Simulation summary

| compound | symmetry | theory | density of states within about 0.4 eV of the Fermi level [states/eV per atom] |
|---|---|---|---|
| β-Ti3Au | #223 | DFT-LDA | 1.161 |